compound; symmetry; system; functional; result; expt.
monoclinic TlSbCl6; C2/m, monoclinic; -; DFT (PBEsol); average distance from the Cl site to its first coordination shell 2.397 angstrom; -
tetragonal AgAcPH; P4/nmm, tetragonal; under +1.2% shear between [100] and [001]; r2SCAN meta-GGA; "mean distance to the closest neighbouring atom 2.637 angstrom; minimum first-shell coordination distance d_min of H 2.582 angstrom; longest H bond length in the first coordination shell 2.601 angstrom"; -
monoclinic TaBiO5 (tantalum bismuth oxide); C2/c, monoclinic; -; r2SCAN meta-GGA; ε(0) 9.2; -
tetragonal BeMgCd2Te4 (beryllium magnesium cadmium telluride); P-42m, tetragonal; +1.6% (001) biaxial strain, out-of-plane dimension fixed; HSE06 hybrid DFT; calculated band gap E_g 2.22 eV; -
trigonal Ca-Pd-Ag-Zn compound CaPd2AgZn2; P-3m1, trigonal; -; BEEF-vdW; K_0 60 GPa; -
tetragonal ordered HgSe0.5Te0.5; I-42d, tetragonal; -; r2SCAN meta-GGA; "calculated density 7.758 g/cm3; mean distance to the closest neighbouring atom 2.732 angstrom; lattice constant a 6.387 angstrom; lattice parameter c 12.76 angstrom; average of the 4 shortest interatomic distances from the Hg site 2.766 angstrom"; -
hexagonal indium(II) sulfide; P-6m2, hexagonal; using the InSe cell parameters; HSE06+D3(BJ); calculated band gap E_g 1.30 eV; unstrained InS (orthorhombic, Pnnm): band gap 1.9 eV
orthorhombic K3Na6As2P; Immm, orthorhombic; -3% biaxial strain parallel to (010); HSE06 hybrid DFT; calculated band gap E_g 1.45 eV; -